Calculated properties

Au2In2Sc3 (Cmmm) / r²SCAN / Sc 3d partial density of states at the Fermi level per eV per Sc atom: 0.78 / Au 5d partial density of states at the Fermi level per eV per Au atom: 0.057 / In 5s partial density of states at the Fermi level per eV per In atom: 0.023 / In 5p partial density of states at the Fermi level per eV per In atom: 0.29